We ran DD-r²SCANH with spin-orbit coupling on Ca1 Mo1 N3 (C2/m) and found that its excess of the least direct gap over the band gap by DD-r2SCANH is 0.00 eV. When H1 S1 Y1 (P-6m2) is calculated with DD-r²SCANH with spin-orbit coupling, the excess of the least direct gap over the band gap by DD-r2SCANH is 0.46 eV. We ran DD-r²SCANH with spin-orbit coupling on Bi2O3 (P-421c) and found that its excess of the least direct gap over the band gap by DD-r2SCANH is 0.00 eV. When Lu1 O19 Ta7 (P-6c2) is calculated with DD-r²SCANH with spin-orbit coupling, the excess of the least direct gap over the band gap by DD-r2SCANH is 0.09 eV.